Calculated properties

When the chlorine-on-oxygen substitutional defect in InGaZnO4 (amorphous) (first shell of the O site before the defect is introduced: Zn at 1.97 Å, In at 2.06, 2.20 and 2.21 Å) is calculated with HSE06 (relaxed in HSE06) (remark: a learned potential made the glass; not checked against measurements; one site in one model), the (+1/−1) CTL below the CBM is -0.38 eV.